Simulation summary

Compound & Space group & Functional & Formation energy [eV per atom] \\
\hline
rhombohedral Bi1 In2 O6 Sb1 & R3, No. 146 & MACE-MPA-0+D3(BJ) (machine-learned potential) & -1.60 \\